DFT results

r2SCAN on HSE06 geometries predicts that Au on Si's site next to N on Si's site in diamond cubic Si in Fd-3m (charge 0, spin 1, about C3v symmetry, nucleus: Au with 3 Si at 2.41 Å, part of the defect and with the most spin) (remark: the ground state is unsure) has a net spin on the atom (in its Voronoi cell) of 0.371 electrons.